Calculated properties

DFT-PBEsol run on zinc volume diffusion in crystalline fcc rhodium (remark: the same calculation in r2SCAN missed its lab check) finished: migration energy of the Zn–vacancy pair on Rh sites = 1.82 eV